Simulation summary

With optB86b-vdW, we obtain for the (11-20) surface of PtNiF2 [R-3m] (8.4 Å film) (remark: doubtful: a missing or small moment may come from starting with too little spin, or none) a density of states within about 0.2 eV of the Fermi level of 0.929 states/eV per atom and a spin polarisation near the Fermi level of -20.70 %. With BEEF-vdW, we obtain for cubic AlPt27Pd4 [Pm-3m] a density of states within about 0.4 eV of the Fermi level of 1.407 states/eV per atom. Calculations on neutral antisite indium on the titanium sublattice (In(Ti)) in cubic Ti3In [Pm-3m] (32-site supercell) with r2SCAN yield a density of states within about 0.4 eV of the Fermi level of 1.226 states/eV per atom. With r2SCAN+rVV10, we obtain for platinum at the bismuth position (Pt(Bi)) in rhombohedral BiAlO3 [R3c] (1/8 substitution) a substitution energy of 4.3 eV. Calculations on cubic HfRuSb [F-43m] with PBEsol yield a density of states within about 0.2 eV of the Fermi level of 1.223 states/eV per atom and a mean Fermi velocity of 2.981 10⁵ m/s. Calculations on monoclinic Au5Sn2Sb2(010) surface [C2/m] (thickness t = 6.7 Å) with PBEsol (remark: doubtful: the cells may differ in a second way, such as a distortion that only some of them made, so their differences needn't come from the stated change) yield a work function of 4.4 eV. Calculations on Ta2NiAl3 [P63/mmc] with PBEsol yield a density of states within about 0.4 eV of the Fermi level of 0.448 states/eV per atom, a shear modulus (Hill average) of 124.8 GPa, a Young's modulus (Hill average) of 304.2 GPa, an elastic constant C11 of 340.0 GPa, an elastic constant C12 of 81.43 GPa and an elastic constant C13 of 104.2 GPa. Calculations on the (110) surface of Ta4W5Mo [P4/mmm] (6.8 Å film) with HSE06 yield a work function of 4.9 eV. Calculations on orthorhombic Sc4Zn6SiGe [Fmm2] with vdW-DF3-opt2 yield a formation energy of -0.5 eV/atom. Calculations on Rh substituting for Pd in Pd3In [Pm-3m] (1 in 24) with SevenNet-l3i5 (machine-learned potential) yield a substitution energy of 0.5 eV. Calculations on sulfur at the oxygen position (S(O)) (next to 1 Se and 2 V) in triclinic H2VSeO5 [P-1] (1/20 substitution) with DSH (remark: doubtful) yield a calculated widest gap near the Fermi level of 5.011 eV. With PBEsol, we obtain for the (10-11) surface of Mn2ZnO6 [P-31m] (11.9 Å film) a mean distance to the nearest neighbour of 1.793 Å, a distance between the film's outermost nuclei of 11.25 Å and a shortest distance between two atoms of 1.617 Å. Calculations on trigonal NiCu2Zn3 [P-3m1] with r2SCAN yield a lattice constant a of 4.102 Å, a lattice constant c of 9.999 Å, a density of 8.705 g/cm³, a mean distance to the nearest neighbour of 2.485 Å and a shortest distance between two atoms of 2.472 Å. With r2SCAN, we obtain for monoclinic Ba2ZnAl2 [C2/m] a lattice constant a of 8.344 Å, a lattice constant b of 10.45 Å and a lattice constant c of 4.342 Å. With PET-OMat-S (machine-learned potential), we obtain for cubic IrNiSi(110) surface [F-43m] (thickness t = 15.4 Å) a surface energy of 2.0 J/m2. Calculations on antimony at the phosphorus position (Sb(P)) (site 3 of 3) in tetragonal Ca2AgCu3P4 [P-4m2] (Sb doping level: 12.5%) with PBEsol yield a density of states within about 0.4 eV of the Fermi level of 0.339 states/eV per atom.